amorphous Ga-Zn oxide (Ga:Zn = 1:1), O atom (bonded to 2 Ga and 1 Zn; 3.61 Å from the defect) at interstitial H (charge -1; as a hydroxyl; nearest metals Ga at 2.4 Å, Zn at 2.5 Å, Zn at 2.5 Å, Ga at 2.8 Å and Ga at 3.0 Å) by r2SCAN (remark: not checked against measurements; a learned potential made the glass; metals trap two of the electrons; without the cell's charged background, about 0.2 eV higher per unit of positive charge; with the core hole its sign may differ) → initial-state O 1s binding-energy shift (relative to its element's mean in the defect-free film) -0.20 eV, initial-state O 1s binding-energy shift (relative to the same atom without the defect) -0.05 eV
amorphous InGaZnO4, O atom (bonded to 2 In and 2 Zn; 2.61 Å from the defect) at an O vacancy with one H 2.4 Å away (charge -1; as H on metal; the missing O was bonded to 3 In and 1 Ga; the metals nearest to the vacant site are Ga at 1.4 Å, In at 1.9 Å, In at 2.1 Å, In at 2.5 Å and Ga at 3.4 Å) by r2SCAN (remark: not checked against measurements; a learned potential made the glass; it may ionize in a larger cell; metals trap two of the electrons, and in HSE06 such forms are almost never as stable as charge +1; without the cell's charged background, about 0.2 eV higher per unit of positive charge; with the core hole its sign may differ) → initial-state O 1s binding-energy shift (relative to its element's mean in the defect-free film) -0.28 eV, initial-state O 1s binding-energy shift (relative to the same atom without the defect) -0.20 eV
a-In–Ga–Zn–O with cation ratio In:Ga:Zn = 1:1:4, O atom (bonded to 1 In and 3 Zn; 3.12 Å from the defect) at an O vacancy with one H 3.4 Å away (charge -1; as H on metal; the missing O was bonded to 1 Ga and 2 Zn; the metals nearest to the vacant site are Zn at 1.6 Å, Zn at 1.7 Å, Zn at 2.1 Å, Zn at 2.2 Å and Zn at 3.3 Å) by r2SCAN (remark: not checked against measurements; a learned potential made the glass; it may ionize in a larger cell; metals trap two of the electrons, and in HSE06 such forms are almost never as stable as charge +1; includes a lasting rearrangement of the glass; without the cell's charged background, about 0.2 eV higher per unit of positive charge; with the core hole its sign may differ) → initial-state O 1s binding-energy shift (relative to its element's mean in the defect-free film) 0.18 eV, initial-state O 1s binding-energy shift (relative to the same atom without the defect) -0.03 eV
a-In–Ga–Zn–O with cation ratio In:Ga:Zn = 3:1:1, O atom (bonded to 1 In and 2 Zn; 3.73 Å from the defect) at interstitial H (charge +1; as a hydroxyl; nearest metals Zn at 2.4 Å, Zn at 2.4 Å, In at 2.7 Å, In at 2.9 Å and Ga at 3.0 Å) by r2SCAN (remark: not checked against measurements; a learned potential made the glass; without the cell's charged background, about 0.2 eV higher per unit of positive charge; with the core hole its sign may differ) → initial-state O 1s binding-energy shift (relative to its element's mean in the defect-free film) -0.27 eV, initial-state O 1s binding-energy shift (relative to the same atom without the defect) 0.39 eV
a-In–Ga–Zn–O with cation ratio In:Ga:Zn = 5:1:6, O atom (bonded to 2 In and 1 Zn; to 3 In and 1 Zn without the defect; 2.53 Å from the defect) at an O vacancy holding one H (charge -1; as H on metal; the missing O was bonded to 3 In and 1 Zn; nearest metals Zn at 1.7 Å, In at 1.9 Å, In at 2.7 Å, Zn at 3.1 Å and In at 3.2 Å) by r2SCAN (remark: not checked against measurements; a learned potential made the glass; metals trap two of the electrons, and in HSE06 such forms are almost never as stable as charge +1; without the cell's charged background, about 0.2 eV higher per unit of positive charge; with the core hole its sign may differ) → initial-state O 1s binding-energy shift (relative to its element's mean in the defect-free film) 0.19 eV, initial-state O 1s binding-energy shift (relative to the same atom without the defect) 0.16 eV
amorphous indium-zinc oxide (5:1 In:Zn), O atom (bonded to 4 In; 2.50 Å from the defect) at an O vacancy holding one H (charge -1; as H on metal; the missing O was bonded to 4 In; nearest metals In at 2.0 Å, In at 2.2 Å, In at 2.3 Å, In at 2.4 Å and Zn at 3.3 Å) by r2SCAN (remark: not checked against measurements; a learned potential made the glass; it may ionize in a larger cell; metals trap two of the electrons, and in HSE06 such forms are almost never as stable as charge +1; without the cell's charged background, about 0.2 eV higher per unit of positive charge; with the core hole its sign may differ) → initial-state O 1s binding-energy shift (relative to its element's mean in the defect-free film) 0.12 eV, initial-state O 1s binding-energy shift (relative to the same atom without the defect) -0.17 eV
amorphous indium-gallium oxide (1:1 In:Ga), O atom (bonded to 2 In and 1 Ga; 2.70 Å from the defect) at interstitial H (charge -1; as H on metal; nearest metals In at 1.8 Å, Ga at 2.9 Å, Ga at 3.0 Å, Ga at 3.2 Å and Ga at 3.3 Å) by r2SCAN (remark: not checked against measurements; a learned potential made the glass; usually not the lowest form at this charge; without the cell's charged background, about 0.2 eV higher per unit of positive charge; with the core hole its sign may differ) → initial-state O 1s binding-energy shift (relative to its element's mean in the defect-free film) -0.42 eV, initial-state O 1s binding-energy shift (relative to the same atom without the defect) -0.68 eV
amorphous In-Ga-Zn oxide (In:Ga:Zn = 2:3:1), O atom (bonded to 1 In and 2 Ga; 2.56 Å from the defect) at an O vacancy holding one H (charge +1; as H on metal; the missing O was bonded to 1 In, 1 Ga and 1 Zn; nearest metals In at 1.7 Å, Zn at 2.1 Å, Ga at 2.4 Å, In at 3.2 Å and In at 3.4 Å) by r2SCAN (remark: not checked against measurements; a learned potential made the glass; includes a lasting rearrangement of the glass; without the cell's charged background, about 0.2 eV higher per unit of positive charge; with the core hole its sign may differ) → initial-state O 1s binding-energy shift (relative to its element's mean in the defect-free film) -0.05 eV, initial-state O 1s binding-energy shift (relative to the same atom without the defect) -0.09 eV
a-In–Ga–Zn–O with cation ratio In:Ga:Zn = 10:1:1, O atom (bonded to 4 In; to 3 In without the defect; 3.22 Å from the defect) at interstitial H (charge -1; as a hydroxyl; nearest metals In at 2.4 Å, In at 2.5 Å, In at 2.7 Å, In at 2.9 Å and Ga at 3.2 Å) by r2SCAN (remark: not checked against measurements; a learned potential made the glass; it may ionize in a larger cell; metals trap two of the electrons, and in HSE06 such forms are almost never as stable as charge +1; includes a lasting rearrangement of the glass; without the cell's charged background, about 0.2 eV higher per unit of positive charge; with the core hole its sign may differ) → initial-state O 1s binding-energy shift (relative to its element's mean in the defect-free film) -0.07 eV, initial-state O 1s binding-energy shift (relative to the same atom without the defect) 0.20 eV
amorphous indium-zinc oxide (2:1 In:Zn), O atom (bonded to 4 In; 3.12 Å from the defect) at an O vacancy (charge 0; the missing O was bonded to 3 In and 1 Zn; nearest metals In at 1.2 Å, In at 2.2 Å, In at 2.4 Å, Zn at 2.6 Å and In at 3.6 Å) by r2SCAN (remark: not checked against measurements; a learned potential made the glass; it may ionize in a larger cell; with the core hole its sign may differ) → initial-state O 1s binding-energy shift (relative to its element's mean in the defect-free film) -0.14 eV, initial-state O 1s binding-energy shift (relative to the same atom without the defect) 0.08 eV
a-In–Ga–Zn–O with cation ratio In:Ga:Zn = 3:2:1, O atom (neighbours Ga at 1.92 Å (which has 5 O), In at 2.06 Å (5 O), In at 2.12 Å (5 O); 2.67 Å from the defect) at interstitial H (charge -1; as H on metal; nearest metals Zn at 1.7 Å, In at 1.8 Å, In at 2.6 Å, In at 3.3 Å and Ga at 3.7 Å) by r2SCAN (remark: not checked against measurements; a learned potential made the glass; usually not the lowest form at this charge; without the cell's charged background, about 0.2 eV higher per unit of positive charge; with the core hole its sign may differ) → initial-state O 1s binding-energy shift (relative to its element's mean in the defect-free film) -0.54 eV, initial-state O 1s binding-energy shift (relative to the same atom without the defect) -1.12 eV
a-In–Ga–Zn–O with cation ratio In:Ga:Zn = 1:3:2, O atom (of a hydroxyl; neighbours Ga at 1.95 Å (which has 4 O), Zn at 2.00 Å (5 O), Zn at 2.22 Å (4 O); H at 1.003 Å; 1.0 Å from the defect) at interstitial H (charge +1; as a hydroxyl; nearest metals Ga at 2.3 Å, Zn at 2.4 Å, Zn at 2.5 Å, Zn at 2.7 Å and Ga at 2.9 Å) by r2SCAN (remark: not checked against measurements; a learned potential made the glass; includes a lasting rearrangement of the glass; without the cell's charged background, about 0.2 eV higher per unit of positive charge; with the core hole its sign may differ) → initial-state O 1s binding-energy shift (relative to its element's mean in the defect-free film) 1.25 eV, initial-state O 1s binding-energy shift (relative to the same atom without the defect) 0.95 eV
amorphous gallium-zinc oxide (1:2 Ga:Zn), O atom (bonded to 4 Zn; 2.13 Å from the defect) at an O vacancy with one H 3.9 Å away (charge -1; as H on metal; the missing O was bonded to 4 Zn; the metals nearest to the vacant site are Zn at 1.6 Å, Zn at 1.8 Å, Zn at 1.9 Å, Zn at 2.1 Å and Zn at 2.9 Å) by r2SCAN (remark: not checked against measurements; a learned potential made the glass; it may ionize in a larger cell; metals trap two of the electrons, and in HSE06 such forms are almost never as stable as charge +1; without the cell's charged background, about 0.2 eV higher per unit of positive charge; with the core hole its sign may differ) → initial-state O 1s binding-energy shift (relative to its element's mean in the defect-free film) -0.25 eV, initial-state O 1s binding-energy shift (relative to the same atom without the defect) -0.29 eV
amorphous gallium-zinc oxide (1:5 Ga:Zn), O atom (bonded to 1 Ga and 3 Zn; 3.50 Å from the defect) at interstitial H (charge -1; as a hydroxyl; nearest metals Zn at 2.5 Å, Zn at 2.5 Å, Zn at 2.8 Å, Zn at 2.9 Å and Ga at 3.0 Å) by r2SCAN (remark: not checked against measurements; a learned potential made the glass; metals trap two of the electrons, and in HSE06 such forms are almost never as stable as charge +1; includes a lasting rearrangement of the glass; without the cell's charged background, about 0.2 eV higher per unit of positive charge; with the core hole its sign may differ) → initial-state O 1s binding-energy shift (relative to its element's mean in the defect-free film) 0.24 eV, initial-state O 1s binding-energy shift (relative to the same atom without the defect) 0.10 eV
amorphous gallium-zinc oxide (5:1 Ga:Zn), O atom (neighbours Ga at 1.83 Å (which has 4 O), Ga at 1.94 Å (5 O), Ga at 1.96 Å (4 O); 2.61 Å from the defect) at an O vacancy holding two H (charge 0; as two H on metals; the missing O was bonded to 3 Ga; nearest metals Ga at 1.8 Å, Ga at 2.1 Å, Ga at 2.2 Å, Ga at 3.1 Å and Zn at 3.4 Å) by r2SCAN (remark: not checked against measurements; a learned potential made the glass; with the core hole its sign may differ) → initial-state O 1s binding-energy shift (relative to its element's mean in the defect-free film) 0.47 eV, initial-state O 1s binding-energy shift (relative to the same atom without the defect) 0.25 eV
a-In–Ga–Zn–O with cation ratio In:Ga:Zn = 1:3:6, O atom (bonded to 1 Ga and 2 Zn; 3.29 Å from the defect) at an O vacancy holding two H (charge +2; as one H on metal and a hydroxyl; the missing O was bonded to 1 Ga and 3 Zn; nearest metals Ga at 1.6 Å, Zn at 2.1 Å, Zn at 2.1 Å, Zn at 2.6 Å and In at 3.4 Å) by r2SCAN (remark: not checked against measurements; a learned potential made the glass; without the cell's charged background, about 0.2 eV higher per unit of positive charge; with the core hole its sign may differ) → initial-state O 1s binding-energy shift (relative to its element's mean in the defect-free film) -0.12 eV, initial-state O 1s binding-energy shift (relative to the same atom without the defect) 0.03 eV
a-In–Ga–Zn–O with cation ratio In:Ga:Zn = 1:2:1, O atom (bonded to 2 Ga and 2 Zn; 2.56 Å from the defect) at interstitial H (charge -1; as a hydroxyl; nearest metals Ga at 2.2 Å, Zn at 2.4 Å, Zn at 2.5 Å, Ga at 2.5 Å and Zn at 2.6 Å) by r2SCAN (remark: not checked against measurements; a learned potential made the glass; metals trap two of the electrons, and in HSE06 such forms are almost never as stable as charge +1; includes a lasting rearrangement of the glass; without the cell's charged background, about 0.2 eV higher per unit of positive charge; with the core hole its sign may differ) → initial-state O 1s binding-energy shift (relative to its element's mean in the defect-free film) -0.26 eV, initial-state O 1s binding-energy shift (relative to the same atom without the defect) -0.59 eV
amorphous indium-gallium oxide (1:5 In:Ga), O atom (bonded to 1 In and 2 Ga; 2.81 Å from the defect) at an O vacancy with one H 3.0 Å away (charge -1; as H on metal; the missing O was bonded to 3 Ga; the metals nearest to the vacant site are Ga at 1.4 Å, Ga at 1.7 Å, Ga at 2.2 Å, Ga at 3.5 Å and Ga at 3.5 Å) by r2SCAN (remark: not checked against measurements; a learned potential made the glass; metals trap two of the electrons, and in HSE06 such forms are almost never as stable as charge +1; includes a lasting rearrangement of the glass; without the cell's charged background, about 0.2 eV higher per unit of positive charge; with the core hole its sign may differ) → initial-state O 1s binding-energy shift (relative to its element's mean in the defect-free film) 0.26 eV, initial-state O 1s binding-energy shift (relative to the same atom without the defect) -0.17 eV
amorphous gallium-zinc oxide (2:1 Ga:Zn), O atom (bonded to 2 Ga and 1 Zn; 2.58 Å from the defect) at an O vacancy with one H 2.8 Å away (charge -1; as H on metal; the missing O was bonded to 2 Ga and 1 Zn; the metals nearest to the vacant site are Ga at 1.5 Å, Ga at 1.5 Å, Zn at 2.6 Å, Ga at 3.5 Å and Zn at 3.5 Å) by r2SCAN (remark: not checked against measurements; a learned potential made the glass; metals trap two of the electrons; without the cell's charged background, about 0.2 eV higher per unit of positive charge; with the core hole its sign may differ) → initial-state O 1s binding-energy shift (relative to its element's mean in the defect-free film) -0.31 eV, initial-state O 1s binding-energy shift (relative to the same atom without the defect) -0.06 eV
amorphous indium-gallium oxide (2:1 In:Ga), O atom (bonded to 3 In and 1 Ga; 3.85 Å from the defect) at an O vacancy holding two H (charge +2; as one H on metal and a hydroxyl; the missing O was bonded to 4 In; nearest metals In at 2.1 Å, In at 2.2 Å, In at 2.5 Å, In at 2.6 Å and Ga at 3.6 Å) by r2SCAN (remark: not checked against measurements; a learned potential made the glass; without the cell's charged background, about 0.2 eV higher per unit of positive charge; with the core hole its sign may differ) → initial-state O 1s binding-energy shift (relative to its element's mean in the defect-free film) 0.30 eV, initial-state O 1s binding-energy shift (relative to the same atom without the defect) 0.11 eV
amorphous indium-zinc oxide (1:2 In:Zn), O atom (bonded to 1 In and 3 Zn; 3.09 Å from the defect) at an O vacancy holding one H (charge -1; as H on metal; the missing O was bonded to 4 Zn; nearest metals Zn at 1.6 Å, Zn at 1.6 Å, Zn at 1.8 Å, Zn at 2.1 Å and Zn at 3.3 Å) by r2SCAN (remark: not checked against measurements; a learned potential made the glass; it may ionize in a larger cell; metals trap two of the electrons, and in HSE06 such forms are almost never as stable as charge +1; without the cell's charged background, about 0.2 eV higher per unit of positive charge; with the core hole its sign may differ) → initial-state O 1s binding-energy shift (relative to its element's mean in the defect-free film) -0.32 eV, initial-state O 1s binding-energy shift (relative to the same atom without the defect) -0.06 eV
a-In–Ga–Zn–O with cation ratio In:Ga:Zn = 1:4:1, O atom (bonded to 1 In and 2 Ga; 2.76 Å from the defect) at an O vacancy (charge 0; the missing O was bonded to 1 In and 2 Ga; nearest metals Ga at 1.3 Å, In at 1.9 Å, Ga at 2.0 Å, Zn at 3.3 Å and Ga at 3.4 Å) by r2SCAN (remark: not checked against measurements; a learned potential made the glass; with the core hole its sign may differ) → initial-state O 1s binding-energy shift (relative to its element's mean in the defect-free film) 0.07 eV, initial-state O 1s binding-energy shift (relative to the same atom without the defect) -0.19 eV
a-In–Ga–Zn–O with cation ratio In:Ga:Zn = 5:1:3, O atom (bonded to 2 In and 1 Ga; 2.99 Å from the defect) at an O vacancy holding one H (charge -1; as H on metal; the missing O was bonded to 4 In; nearest metals In at 1.8 Å, In at 1.9 Å, In at 2.1 Å, In at 2.8 Å and Ga at 3.7 Å) by r2SCAN (remark: not checked against measurements; a learned potential made the glass; it may ionize in a larger cell; metals trap two of the electrons, and in HSE06 such forms are almost never as stable as charge +1; without the cell's charged background, about 0.2 eV higher per unit of positive charge; with the core hole its sign may differ) → initial-state O 1s binding-energy shift (relative to its element's mean in the defect-free film) -0.53 eV, initial-state O 1s binding-energy shift (relative to the same atom without the defect) -0.08 eV
amorphous indium-zinc oxide (1:3 In:Zn), O atom (neighbours Zn at 1.84 Å (which has 3 O), Zn at 1.94 Å (4 O), Zn at 1.96 Å (4 O), Zn at 2.24 Å (4 O); 3.4 Å from the defect) at an O vacancy holding one H (charge +1; as H on metal; the missing O was bonded to 4 Zn; nearest metals Zn at 1.9 Å, Zn at 2.0 Å, Zn at 2.1 Å, Zn at 2.7 Å and Zn at 3.4 Å) by r2SCAN (remark: not checked against measurements; a learned potential made the glass; without the cell's charged background, about 0.2 eV higher per unit of positive charge; with the core hole its sign may differ) → initial-state O 1s binding-energy shift (relative to its element's mean in the defect-free film) 0.29 eV, initial-state O 1s binding-energy shift (relative to the same atom without the defect) 0.48 eV
amorphous indium-zinc oxide (1:1 In:Zn), O atom (bonded to 3 In; 3.11 Å from the defect) at an O vacancy (charge +2; the missing O was bonded to 1 In and 2 Zn; nearest metals Zn at 2.1 Å, Zn at 2.1 Å, In at 2.5 Å, In at 3.4 Å and Zn at 3.5 Å) by r2SCAN (remark: not checked against measurements; a learned potential made the glass; without the cell's charged background, about 0.2 eV higher per unit of positive charge; with the core hole its sign may differ) → initial-state O 1s binding-energy shift (relative to its element's mean in the defect-free film) -0.17 eV, initial-state O 1s binding-energy shift (relative to the same atom without the defect) 0.06 eV
a-In–Ga–Zn–O with cation ratio In:Ga:Zn = 2:1:1, O atom (bonded to 1 In, 1 Ga and 2 Zn; 2.84 Å from the defect) at an O vacancy holding one H (charge +1; as H on metal; the missing O was bonded to 3 In and 1 Zn; nearest metals In at 2.0 Å, Zn at 2.0 Å, In at 2.3 Å, In at 2.4 Å and Ga at 3.2 Å) by r2SCAN (remark: not checked against measurements; a learned potential made the glass; without the cell's charged background, about 0.2 eV higher per unit of positive charge; with the core hole its sign may differ) → initial-state O 1s binding-energy shift (relative to its element's mean in the defect-free film) -0.22 eV, initial-state O 1s binding-energy shift (relative to the same atom without the defect) 0.06 eV
amorphous In2O3, O atom (bonded to 4 In; 3.35 Å from the defect) at an O vacancy with one H 3.8 Å away (charge -1; as H on metal; the missing O was bonded to 3 In; the metals nearest to the vacant site are In at 1.8 Å, In at 1.9 Å, In at 2.2 Å, In at 3.5 Å and In at 3.5 Å) by r2SCAN (remark: not checked against measurements; a learned potential made the glass; it may ionize in a larger cell; metals trap two of the electrons, and in HSE06 such forms are almost never as stable as charge +1; without the cell's charged background, about 0.2 eV higher per unit of positive charge; with the core hole its sign may differ) → initial-state O 1s binding-energy shift (relative to its element's mean in the defect-free film) 0.32 eV, initial-state O 1s binding-energy shift (relative to the same atom without the defect) 0.18 eV
amorphous In-Ga oxide (In:Ga = 3:1), O atom (bonded to 4 In; 3.57 Å from the defect) at an O vacancy holding one H (charge +1; as H on metal; the missing O was bonded to 3 In and 1 Ga; nearest metals In at 2.0 Å, In at 2.4 Å, Ga at 2.5 Å, In at 2.6 Å and In at 2.8 Å) by r2SCAN (remark: not checked against measurements; a learned potential made the glass; includes a lasting rearrangement of the glass; without the cell's charged background, about 0.2 eV higher per unit of positive charge; with the core hole its sign may differ) → initial-state O 1s binding-energy shift (relative to its element's mean in the defect-free film) 0.20 eV, initial-state O 1s binding-energy shift (relative to the same atom without the defect) -0.04 eV
amorphous Ga2O3, O atom (bonded to 3 Ga; 3.20 Å from the defect) at an O vacancy (charge 0; the missing O was bonded to 3 Ga; nearest metals Ga at 1.4 Å, Ga at 1.7 Å, Ga at 2.3 Å, Ga at 3.0 Å and Ga at 3.6 Å) by r2SCAN (remark: not checked against measurements; a learned potential made the glass; with the core hole its sign may differ) → initial-state O 1s binding-energy shift (relative to its element's mean in the defect-free film) 0.20 eV, initial-state O 1s binding-energy shift (relative to the same atom without the defect) 0.01 eV
amorphous indium-gallium oxide (1:2 In:Ga), O atom (bonded to 1 In and 2 Ga; 3.51 Å from the defect) at an O vacancy holding one H (charge +1; as H on metal; the missing O was bonded to 1 In and 2 Ga; nearest metals Ga at 1.7 Å, In at 2.0 Å, Ga at 2.6 Å, Ga at 3.3 Å and In at 3.4 Å) by r2SCAN (remark: not checked against measurements; a learned potential made the glass; without the cell's charged background, about 0.2 eV higher per unit of positive charge; with the core hole its sign may differ) → initial-state O 1s binding-energy shift (relative to its element's mean in the defect-free film) 0.01 eV, initial-state O 1s binding-energy shift (relative to the same atom without the defect) -0.03 eV
a-In–Ga–Zn–O with cation ratio In:Ga:Zn = 2:1:2, O atom (bonded to 2 In and 2 Ga; 2.78 Å from the defect) at interstitial H (charge -1; as H on metal; nearest metals Zn at 1.6 Å, In at 2.1 Å, In at 2.6 Å, In at 3.0 Å and In at 3.4 Å) by r2SCAN (remark: not checked against measurements; a learned potential made the glass; usually not the lowest form at this charge; without the cell's charged background, about 0.2 eV higher per unit of positive charge; with the core hole its sign may differ) → initial-state O 1s binding-energy shift (relative to its element's mean in the defect-free film) 0.07 eV, initial-state O 1s binding-energy shift (relative to the same atom without the defect) -0.11 eV
amorphous indium-zinc oxide (1:5 In:Zn), O atom (bonded to 2 In and 2 Zn; 2.87 Å from the defect) at an O vacancy holding two H (charge 0; as two H on metals; the missing O was bonded to 2 In and 2 Zn; nearest metals Zn at 2.1 Å, Zn at 2.1 Å, In at 2.2 Å, In at 2.8 Å and Zn at 3.2 Å) by r2SCAN (remark: not checked against measurements; a learned potential made the glass; with the core hole its sign may differ) → initial-state O 1s binding-energy shift (relative to its element's mean in the defect-free film) 0.23 eV, initial-state O 1s binding-energy shift (relative to the same atom without the defect) 0.27 eV